DFT (PBEsol) gives a neutral missing gallium atom (v$_{Ga}$) in cubic Cr$_2$GaSe$_4$ [Fd-3m] (supercell of 28 atoms) an electronic DOS in a window of about ±0.4 eV centered on the Fermi energy of 0.211 states/eV per atom, a spin polarization near the Fermi level of 35.96 %, a total magnetization of the cell of 24.15 μB and a largest local magnetic moment (spin contribution) of 2.914 μB.
DFT (r2SCAN) predicts that a neutral Cu vacancy in Mg4PtCu [I422] (48-atom cell) has an electronic DOS in a window of about ±0.4 eV centered on the Fermi energy of 0.368 states/eV per atom.
optB88-vdW predicts that a phosphorus dopant on a nitrogen site (P$_{N}$) (site 6 of 6) in trigonal HfZr$_4$NbN$_6$ [P3m1] (sublattice concentration 1/18) has an electronic DOS in a window of about ±0.4 eV centered on the Fermi energy of 0.339 states/eV per atom.
SG4 gives an indium dopant on a magnesium site (In$_{Mg}$) in hexagonal MgSn$_2$ [P-62m] (sublattice concentration 1/12) an electronic DOS in a window of about ±0.4 eV centered on the Fermi energy of 0.514 states/eV per atom.
DFT (r2SCAN) predicts that a cobalt dopant on a rhodium site (Co$_{Rh}$) (site 2 of 2) in monoclinic BaRh$_2$Si$_2$ [P2$_1$/c] (doped with 12.5% cobalt) has an electronic DOS in a window of about ±0.4 eV centered on the Fermi energy of 0.322 states/eV per atom.
hybrid DFT (HSE06) predicts that a silicon dopant on a carbon site (Si$_{C}$) in monoclinic Sc$_8$C$_2$N$_3$ [C2/m] (sublattice concentration 1/4) (remark: doubtful: the average over energy may be far from the value at the Fermi level itself, and can even change the other way) has an electronic DOS in a window of about ±0.4 eV centered on the Fermi energy of 0.297 states/eV per atom.
r²SCAN+SOC predicts that a neutral niobium self-interstitial (Nb$_{i}$) in tetragonal ordered YTa$_{0.5}$Nb$_{0.5}$Si [P-4m2] (supercell of 24 atoms) has an electronic DOS in a window of about ±0.4 eV centered on the Fermi energy of 0.698 states/eV per atom.
BEEF-vdW predicts that orthorhombic UNi$_2$Al$_3$ [Cmmm] has an electronic DOS in a window of about ±0.4 eV centered on the Fermi energy of 0.942 states/eV per atom and a largest local magnetic moment (spin contribution) of 2.053 μB.
DFT (r2SCAN) predicts that triclinic Sc$_6$P$_2$As$_3$Sb [P-1] has an electronic DOS in a window of about ±0.4 eV centered on the Fermi energy of 0.133 states/eV per atom.
BEEF-vdW gives a sodium dopant on a calcium site (Na$_{Ca}$) (20-fold site) in monoclinic CaNi$_2$Ga [C2/m] (sublattice concentration 1/9) an electronic DOS in a window of about ±0.4 eV centered on the Fermi energy of 0.515 states/eV per atom.
DFT (r2SCAN) gives Yb2AgAuIn4 [Amm2] (remark: doubtful: two programs disagree under PBEsol) an electronic DOS in a window of about ±0.4 eV centered on the Fermi energy of 3.381 states/eV per atom.
DFT (PBEsol) gives a phosphorus dopant on a nitrogen site (P$_{N}$) (site 2 of 3) in hexagonal Nb$_3$CN$_2$ [P-6m2] (sublattice concentration 1/16) an electronic DOS in a window of about ±0.4 eV centered on the Fermi energy of 0.413 states/eV per atom.
rev-vdW-DF2 predicts that TaNiCuZn [F-43m] has an electronic DOS in a window of about ±0.4 eV centered on the Fermi energy of 0.452 states/eV per atom.
r²SCAN+rVV10 gives a neutral platinum-on-silicon antisite defect (Pt$_{Si}$) in tetragonal Pt$_5$PbSi [P4/mmm] (supercell of 28 atoms) an electronic DOS in a window of about ±0.4 eV centered on the Fermi energy of 0.486 states/eV per atom.
HISS predicts that a cobalt dopant on a chromium site (Co$_{Cr}$) (4-fold site) in tetragonal CuCr$_5$Se$_8$ [I-4m2] (sublattice concentration 1/10) has an electronic DOS in a window of about ±0.4 eV centered on the Fermi energy of 0.172 states/eV per atom, a spin polarization near the Fermi level of 70.44 %, a total magnetization of the cell of 29 μB and a largest local magnetic moment (spin contribution) of 3.533 μB.
rev-vdW-DF2 gives hexagonal TaMoS$_4$ [P-6m2] an electronic DOS in a window of about ±0.4 eV centered on the Fermi energy of 0.349 states/eV per atom.
DFT (PBEsol) predicts that a neutral niobium-on-tantalum antisite defect (Nb$_{Ta}$) in trigonal TaNb$_3$W$_2$C$_3$ [P3m1] (supercell of 36 atoms) has an electronic DOS in a window of about ±0.4 eV centered on the Fermi energy of 0.392 states/eV per atom.
HSE03 gives orthorhombic RhPtPdSn [Pmmm] an electronic DOS in a window of about ±0.4 eV centered on the Fermi energy of 0.644 states/eV per atom.
hybrid DFT (HSE06) predicts that a neutral scandium-on-palladium antisite defect (Sc$_{Pd}$) in cubic ScPdAuZn [F-43m] (supercell of 32 atoms) has an electronic DOS in a window of about ±0.4 eV centered on the Fermi energy of 0.443 states/eV per atom.
DFT (PBEsol) predicts that a neutral calcium self-interstitial (Ca$_{i}$) in tetragonal ordered CaPt$_2$Ga$_{1.5}$Al$_{0.5}$ [P-4m2] (supercell of 30 atoms) has an electronic DOS in a window of about ±0.4 eV centered on the Fermi energy of 0.394 states/eV per atom.
DFT (PBEsol) predicts that a neutral Pd vacancy in PdAu2In [P4/mmm] (32-atom cell) has an electronic DOS in a window of about ±0.4 eV centered on the Fermi energy of 0.386 states/eV per atom.
DFT-LDA predicts that a molybdenum dopant on a titanium site (Mo$_{Ti}$) in monoclinic TiRu$_2$Ni$_2$Al$_3$ [Cm] (sublattice concentration 1/4) has an electronic DOS in a window of about ±0.4 eV centered on the Fermi energy of 0.554 states/eV per atom.
DFT-LDA gives a neutral missing lanthanum atom (v$_{La}$) (15-fold site) in orthorhombic La$_2$AlSi [Pmc2$_1$] (supercell of 32 atoms) an electronic DOS in a window of about ±0.4 eV centered on the Fermi energy of 0.903 states/eV per atom.
vdW-DF3-opt1 predicts that tetragonal Pd$_4$Cu$_3$As [I4/mmm] has an electronic DOS in a window of about ±0.4 eV centered on the Fermi energy of 0.435 states/eV per atom.
DFT (PBEsol) predicts that Ge substituting for Si in La3FeAl3Si2 [P31m] (1 in 6) has an electronic DOS in a window of about ±0.4 eV centered on the Fermi energy of 0.592 states/eV per atom.
DFT (PBEsol) gives a neutral missing selenium atom (v$_{Se}$) (site 1 of 3) in orthorhombic Ag$_2$MnSbSe$_4$ [Pmn2$_1$] (supercell of 32 atoms) an electronic DOS in a window of about ±0.4 eV centered on the Fermi energy of 0.243 states/eV per atom, a spin polarization near the Fermi level of 81.85 %, a total magnetization of the cell of 18 μB and a largest local magnetic moment (spin contribution) of 3.952 μB.
HSE12 predicts that cubic Cu$_6$InO$_8$ [Fm-3m] has an electronic DOS in a window of about ±0.4 eV centered on the Fermi energy of 0.306 states/eV per atom, a G$_{Hill}$ of 41.28 GPa, a modulus of elasticity (Hill average) of 113.6 GPa, an elastic stiffness constant C$_{11}$ of 210.4 GPa, an elastic stiffness constant C$_{12}$ of 123.2 GPa and an elastic stiffness constant C$_{44}$ of 39.84 GPa.
DFT (PBEsol) predicts that trigonal HfCoAl [P31m] has an electronic DOS in a window of about ±0.4 eV centered on the Fermi energy of 0.701 states/eV per atom.
DFT (r2SCAN) gives tetragonal ordered Ba$_{0.5}$Sr$_{1.5}$Zn [P4mm] an electronic DOS in a window of about ±0.4 eV centered on the Fermi energy of 0.871 states/eV per atom.
OFR2 predicts that monoclinic ordered Zr$_{0.5}$Ti$_{0.5}$Se$_2$ [P2/m] has an electronic DOS in a window of about ±0.4 eV centered on the Fermi energy of 0.223 states/eV per atom.
HSEsol gives a neutral missing titanium atom (v$_{Ti}$) (site 2 of 2) in hexagonal Ti$_6$CuAl [P-6m2] (supercell of 24 atoms) an electronic DOS in a window of about ±0.4 eV centered on the Fermi energy of 0.832 states/eV per atom.
DFT-LDA gives a neutral missing rhodium atom (v$_{Rh}$) in rhombohedral La$_2$Rh$_3$Au [R-3m] (supercell of 24 atoms) an electronic DOS in a window of about ±0.4 eV centered on the Fermi energy of 0.704 states/eV per atom.